Q: What does r2SCAN+rVV10 give for C7H5AgN4 in P21/c, No. 14?
A: The hole mass (at 12° from c) is 16 m_e and the hole mass (along b) is 48 m_e.

Task: estimate the r²SCAN result for Sr5Pd2Sn in I4/mcm, No. 140.
Answer: volume 33.4 Å³/atom

Q: What does r²SCAN give for VGe2 in P6222, No. 180?
A: The elastic constant (C11) is 283 GPa, the elastic constant (C12) is 59.6 GPa, the elastic constant (C13) is 69.3 GPa, the elastic constant (C33) is 349 GPa and the elastic constant (C44) is 111 GPa.

Task: estimate the r²SCAN result for GdPt2Sn in P63/mmc, No. 194.
Answer: colour CIELAB (L*) 69, colour CIELAB (a*) 7, colour CIELAB (b*) 4 and colour CIELAB (C*) 8

Q: What does r²SCAN give for InGa in C2/m, No. 12?
A: The electrons per atom (filled shells, In 5s) is 1.2, the band centre from the Fermi level (filled shells, In 5s) is -4.84 eV, the electrons per atom (filled shells, In 5p) is 1.7, the band centre from the Fermi level (filled shells, In 5p) is -3.47 eV, the electrons per atom (filled shells, Ga 4s) is 1.2 and the band centre from the Fermi level (filled shells, Ga 4s) is -5.67 eV.

Task: estimate the r2SCAN shifted to the HSE06 gap result for Y3IrO7 in Cmcm, No. 63.
Answer: refractive index at long wavelengths 2.34, electronic permittivity 5.46, refractive index at 589 nm 2.40, birefringence at long wavelengths 0.052, birefringence at 589 nm 0.406 and onset of direct absorption at 1 per μm 1.74 eV

Q: What does r2SCAN+rVV10 give for Li2PaBr6 in P-31c, No. 163?
A: The nearest neighbours (Li–Br) is 2.75 Å and the nearest neighbours (Pa–Br) is 2.80 Å.

Task: estimate the r2SCAN shifted to the HSE06 gap + spin-orbit coupling result for Cs2NaLi2I5 in C2/m, No. 12.
Answer: onset of direct absorption at 1 per μm 4.80 eV, calculated onset above band gap 0.09 eV, onset of direct absorption at 10 per μm 5.68 eV, direct absorption at 589 nm 0.00 per μm and efficiency of an ideal solar cell 0.5 μm thick by direct absorption 0.0 %